First-principles data

Formula, Space group, Functional, Result
AuSn2P, R-3m, r2SCAN meta-GGA, interband ε2 (3 eV) 12; interband ε2 (5 eV) 4.7
La2CuAu3Ge4, P-4m2, r2SCAN meta-GGA, interband ε2 (0.5 eV) 63; interband ε2 (0.75 eV) 34; interband ε2 (1 eV) 24; interband ε2 (1.25 eV) 19; interband ε2 (1.5 eV) 19; interband ε2 (2 eV) 20